Simulation summary

Compound	Symmetry	System	Theory	Result
β-Ti3Au	Pm-3n, cubic	-	r²SCAN	N(E) within ~0.4 eV of EF 0.992 states/eV per atom
CdSnSe	P3m1, trigonal	-	r²SCAN	mean atomic volume 25.8 A^3/atom
Ga3AlN2Sb2	R3m, rhombohedral	-	r²SCAN	wavenumber of the lowest-lying optical phonon at the Brillouin zone centre (negative if imaginary) 37.87 cm-1
ordered Mg0.5Cd0.5Te	Pmc21, orthorhombic	-	GGA-PBEsol	static εr 9.4
InGa5Al2P8	R3m, rhombohedral	-	GGA-PBEsol	bulk modulus K 82 GPa
Ti4N5	I4/m, tetragonal	-	DFT-LDA	N(E) within ~0.2 eV of EF 0.209 states/eV per atom
BaSeSO6	R3	-0.8% biaxial strain in the (0001) plane	HSE06+D3	wavenumber of the lowest-lying optical phonon at the Brillouin zone centre (negative if imaginary) 53.20 cm-1
CsLiHgS2	I-4m2, tetragonal	-	GGA-PBEsol	wavenumber of the lowest-lying optical phonon at the Brillouin zone centre (negative if imaginary) 46.03 cm-1